Computed values

Crystal, Case, Functional, Remark, "α_iso (static, electronic) [Å3]"
gaseous Rh(CO)(NH3), name: ammine(carbonyl)rhodium, ωB97M-V without VV10//ωB97X-D3(BJ), not checked against measurements, 10.8
gaseous SiBr2I2, name: dibromodiiodosilane, ωB97M-V without VV10//ωB97X-D3(BJ), not checked against measurements, 20.2
gaseous SnF4(NH3), name: amminetetrafluorotin, ωB97M-V without VV10//ωB97X-D3(BJ), not checked against measurements, 6.79
gaseous AlMe3(NHMe2), name: (dimethylamine)trimethylaluminium, ωB97M-V without VV10//ωB97X-D3(BJ), not checked against measurements, 15.1
gaseous Zn(NHtBu)2, name: bis(tert-butylamido)zinc, ωB97M-V without VV10//ωB97X-D3(BJ), not checked against measurements, 21.4
gaseous Cr(PF3), name: (trifluorophosphine)chromium, ωB97M-V without VV10//ωB97X-D3(BJ), not checked against measurements, 16.6
gaseous YCl2(OEt), name: dichloro(ethoxo)yttrium, ωB97M-V without VV10//ωB97X-D3(BJ), not checked against measurements, 14.2
gaseous GaCl3(CO), name: carbonyltrichlorogallium, ωB97M-V without VV10//ωB97X-D3(BJ), not checked against measurements, 12.2
gaseous NiO, name: nickel monoxide, ωB97M-V without VV10//ωB97X-D3(BJ), not checked against measurements, 5.48
gaseous Sb(SiH3), name: (silyl)antimony, ωB97M-V without VV10//ωB97X-D3(BJ), not checked against measurements, 11.4
gaseous AsHPh, name: hydrido(phenyl)arsenic, ωB97M-V without VV10//ωB97X-D3(BJ), not checked against measurements, 15.7
gaseous HfCp2(OH)2, name: bis(cyclopentadienyl)dihydroxohafnium, ωB97M-V without VV10//ωB97X-D3(BJ), not checked against measurements, 21.6
gaseous WCl3Br, name: bromotrichlorotungsten, ωB97M-V without VV10//ωB97X-D3(BJ), not checked against measurements, 16.5
gaseous MoF2Cl2, name: dichlorodifluoromolybdenum, ωB97M-V without VV10//ωB97X-D3(BJ), not checked against measurements, 10.2
gaseous GaMeI2, name: diiodo(methyl)gallium, ωB97M-V without VV10//ωB97X-D3(BJ), not checked against measurements, 17.0
gaseous BMeBr, name: bromo(methyl)boron, ωB97M-V without VV10//ωB97X-D3(BJ), not checked against measurements, 7.89
gaseous MnF3, name: manganese trifluoride, ωB97M-V without VV10//ωB97X-D3(BJ), not checked against measurements, 4.29
gaseous MnMe, name: methylmanganese, ωB97M-V without VV10//ωB97X-D3(BJ), not checked against measurements; a ground state's spin is unsure, 10.8
gaseous Ti(OEt), name: ethoxotitanium, ωB97M-V without VV10//ωB97X-D3(BJ), not checked against measurements; a ground state's spin is unsure, 19.2
gaseous BF2(OH), name: difluoro(hydroxy)borane, ωB97M-V without VV10//ωB97X-D3(BJ), not checked against measurements, 2.99
gaseous Zr(OMe)4(OH2), name: aquatetramethoxozirconium, ωB97M-V without VV10//ωB97X-D3(BJ), not checked against measurements, 17.9
gaseous SnPhCl3, name: trichloro(phenyl)tin, ωB97M-V without VV10//ωB97X-D3(BJ), not checked against measurements, 22.2
gaseous ZnCl(OtBu), name: (tert-butoxo)chlorozinc, ωB97M-V without VV10//ωB97X-D3(BJ), not checked against measurements, 13.7
gaseous YCl2(OiPr), name: dichloro(isopropoxo)yttrium, ωB97M-V without VV10//ωB97X-D3(BJ), not checked against measurements, 16.1
gaseous InCl(OH), name: chloro(hydroxo)indium, ωB97M-V without VV10//ωB97X-D3(BJ), not checked against measurements, 9.15
gaseous Ga(O2CH), name: (formato)gallium, ωB97M-V without VV10//ωB97X-D3(BJ), not checked against measurements, 7.42
gaseous VMe, name: methylvanadium, ωB97M-V without VV10//ωB97X-D3(BJ), not checked against measurements, 13.2
gaseous TiCl(NH2)3, name: triamidochlorotitanium, ωB97M-V without VV10//ωB97X-D3(BJ), not checked against measurements, 12.1
gaseous SiH2I2, name: diiodosilane, ωB97M-V without VV10//ωB97X-D3(BJ), not checked against measurements, 14.4
gaseous SnCl2(NH2), name: amidodichlorotin, ωB97M-V without VV10//ωB97X-D3(BJ), not checked against measurements, 12.3
gaseous Hf(OMe)2, name: dimethoxohafnium, ωB97M-V without VV10//ωB97X-D3(BJ), not checked against measurements, 16.3
gaseous Rh(CNMe), name: (methyl isocyanide)rhodium, ωB97M-V without VV10//ωB97X-D3(BJ), not checked against measurements, 11.9